Calculated properties

Crystal, Space group, Case, Functional, Result
A15 Mo3Al, -, "Sn substitutional on Mo (Sn_Mo), substitution level 1/24", SG4, density of electronic states g(E) within roughly 0.4 eV on either side of the Fermi level 0.518 states/eV per atom
FeGe2, I4/mcm, "Sn substituting for Ge, 1 in 16", r2SCAN+rVV10, density of electronic states g(E) within roughly 0.4 eV on either side of the Fermi level 0.403 states/eV per atom; spin polarization P close to the Fermi level -6.34 %; cell spin magnetic moment 13.69 μB; largest single-site spin moment (m_max) 2.052 μB
Ge2 W1, Fmmm, -, LDA (VWN), density of electronic states g(E) within roughly 0.4 eV on either side of the Fermi level 0.283 states/eV per atom
C1 N2 Nb3, Immm, -, GGA-PBEsol, density of electronic states g(E) within roughly 0.4 eV on either side of the Fermi level 0.426 states/eV per atom
antiperovskite Cr3GaN, -, "P substitutional on N (P_N), substitution level 1/8", HSE, density of electronic states g(E) within roughly 0.4 eV on either side of the Fermi level 0.570 states/eV per atom
Si1 Zr2, P-62m, -, HSE, density of electronic states g(E) within roughly 0.4 eV on either side of the Fermi level 0.474 states/eV per atom; Hill-averaged shear modulus G_H 84.78 GPa; polycrystalline Young's modulus (Hill) 210.6 GPa; elastic modulus C11 252.6 GPa; elastic modulus C12 78.07 GPa; elastic modulus C13 92.29 GPa
ordered Ta0.5Nb0.5MoCo5Al, Imm2, -, AM05, density of electronic states g(E) within roughly 0.4 eV on either side of the Fermi level 0.884 states/eV per atom
Mn1 Te4 Ti1, P-3m1, "P substitutional on Te (P_Te) (next to 3 Ti), substitution level 1/16", r²SCAN, density of electronic states g(E) within roughly 0.4 eV on either side of the Fermi level 0.387 states/eV per atom; spin polarization P close to the Fermi level 38.15 %; cell spin magnetic moment 11.79 μB; largest single-site spin moment (m_max) 3.666 μB
La3 Sc1 Te6 Y2, P-1, "I substitutional on Te (I_Te) (next to 3 La, 1 Sc and 2 Y), substitution level 1/18", HSE12s, density of electronic states g(E) within roughly 0.4 eV on either side of the Fermi level 0.535 states/eV per atom
L12 TaCo3, Pm-3m, "Sr substituting for Ta, 1 in 8", GGA-PBEsol, density of electronic states g(E) within roughly 0.4 eV on either side of the Fermi level 1.247 states/eV per atom
Ni2 Pb1 Sn3 Zn1, Cm, -, HSE, density of electronic states g(E) within roughly 0.4 eV on either side of the Fermi level 0.316 states/eV per atom; mixing enthalpy with respect to R-3m Ni2ZnSn4 and R-3m Ni2ZnPb4 10.46 meV atom⁻¹
Ru4 Ti5 Zn1, P4/mmm, "neutral vacancy on the Ru sublattice (V_Ru) (site 2 of 2), 40-atom supercell", WC, density of electronic states g(E) within roughly 0.4 eV on either side of the Fermi level 0.496 states/eV per atom
As2 In7 Sb5, C2/m, "neutral antisite Sb on the As sublattice (Sb_As), 42-atom supercell", r²SCAN, density of electronic states g(E) within roughly 0.4 eV on either side of the Fermi level 0.522 states/eV per atom
Cu1 Hf5 Sb3, P6_3/mcm, "neutral vacancy on the Hf sublattice (V_Hf) (7-fold site), 36-atom supercell", vdW-DF-cx, density of electronic states g(E) within roughly 0.4 eV on either side of the Fermi level 0.590 states/eV per atom
Co4SnSb12, Im-3, -, GGA-PBEsol, density of electronic states g(E) within roughly 0.4 eV on either side of the Fermi level 0.356 states/eV per atom
Ag1 Cl6 Cs2 Pb1, I4/m, -, HSE, density of electronic states g(E) within roughly 0.4 eV on either side of the Fermi level 0.116 states/eV per atom
Pd3Ag2Sn, C2/m, -, DFT-LDA, density of electronic states g(E) within roughly 0.4 eV on either side of the Fermi level 0.302 states/eV per atom
Mo3 Se5 Te3 Ti1, P1, "neutral vacancy on the Mo sublattice (V_Mo) (site 1 of 3), 24-atom supercell", HSE, density of electronic states g(E) within roughly 0.4 eV on either side of the Fermi level 0.465 states/eV per atom
MnCo2Al4, R-3m, "Fe substituting for Mn, 1 in 6", GGA-PBEsol, density of electronic states g(E) within roughly 0.4 eV on either side of the Fermi level 0.547 states/eV per atom; spin polarization P close to the Fermi level 6.49 %; cell spin magnetic moment 1.366 μB; largest single-site spin moment (m_max) 2.664 μB
Fe4 Hf3 Ta1, P4/mmm, -, GGA-PBEsol, density of electronic states g(E) within roughly 0.4 eV on either side of the Fermi level 0.678 states/eV per atom; spin polarization P close to the Fermi level 34.73 %; largest single-site spin moment (m_max) 0.623 μB
Al6 N4 P1 Sb1, Cm, "neutral vacancy on the Al sublattice (V_Al) (site 2 of 6), 24-atom supercell", GGA-PBEsol, density of electronic states g(E) within roughly 0.4 eV on either side of the Fermi level 0.203 states/eV per atom
MgSn3, I4/mmm, "neutral Sn vacancy (site 2 of 2), 32-atom cell", GGA-PBEsol, density of electronic states g(E) within roughly 0.4 eV on either side of the Fermi level 0.512 states/eV per atom
Al5 Au7, C2/m, "Hg substitutional on Al (Hg_Al) (12-fold site), substitution level 1/15", MS-B86bl, density of electronic states g(E) within roughly 0.4 eV on either side of the Fermi level 0.276 states/eV per atom
Al1 Ta1, I4_1/amd, "Ge substitutional on Al (Ge_Al), substitution level 1/18", HSE, density of electronic states g(E) within roughly 0.4 eV on either side of the Fermi level 0.446 states/eV per atom